First-principles data

PET-OMat-S (machine-learned potential) gives Lu2RuFeSi2 (P-4m2) a mean atomic volume of 17.7 Å^3/atom. LDA predicts that SnO (Cmc2_1) (remark: doubtful: it includes the strain energy of another functional's geometry) has an enthalpy of formation of -1.36 eV per atom. In experiments on SnO (tetragonal, P4/nmm), the formation enthalpy is -280.71 kJ/mol (298 K). PET-OMat-S (machine-learned potential) predicts that Fe3OsB4 (Pm) (+1% biaxial strain in the (001) plane) has a strain energy per atom of 1.802 meV per atom and a mean biaxial stress (tension positive) of 3.356 GPa. r²SCAN predicts that HfZr3Si8 (Amm2) (on the lattice of HfTi3Si8) has an electronic density of states near the Fermi level (within about 0.4 eV) of 0.190 states/eV per atom. PBEsol+D3(BJ) predicts that InGa3P3Sb (Pmm2) (+2.4% uniaxial strain along [100]) has an electronic density of states near the Fermi level (within about 0.2 eV) of 0.013 states/eV per atom. GGA-PBE gives AgAuTa2 (Pmmm) a unit-cell edge length a of 2.892 Å, a lattice parameter b of 4.221 Å, a lattice parameter c of 5.771 Å, a calculated density of 15.72 g/cm3 and a mean nearest-neighbour distance of 2.882 Å. EAM (force field) gives CuCo2 (I4/mmm) an elastic stiffness constant C44 of 94.49 GPa, an isotropic Poisson ratio (VRH) of 0.324, a longitudinal sound velocity vl (polycrystalline) of 5.167 km/s, a transverse sound velocity vt of the polycrystalline aggregate of 2.639 km/s and a Debye temperature derived from elastic moduli of 391.6 K. WC predicts that AlGa3P3As (Cm) (+1.5% uniaxial strain along [010]) has a mean atomic volume of 21.3 Å^3/atom. GGA-PBE gives InAuSr4N2 (Amm2) (+3.6% uniaxial strain along [100], other dimensions held) an electronic density of states near the Fermi level (within about 0.2 eV) of 0.265 states/eV per atom, a strain energy per atom of 8.229 meV per atom and a tension-positive uniaxial stress of 2.774 GPa. EAM (force field) predicts that NiCo5Fe6 (Pmmm) (-0.8% uniaxial strain along [010]) has a mean atomic volume of 11.4 Å^3/atom. GGA-PBEsol gives TaScO4 (P-4m2) a mean atomic volume of 10.4 Å^3/atom. r²SCAN predicts that Ruddlesden–Popper V2Sr3O7 has an electronic density of states near the Fermi level (within about 0.4 eV) of 0.312 states/eV per atom.